| Crystal | Symmetry | Case | Functional | E_form [eV] |
|---|---|---|---|---|
| Y₂In₃Al₃N₈ | #81 | neutral Oᵢ, pure-element reservoirs, 32-atom supercell | GGA-PBEsol | -0.39 |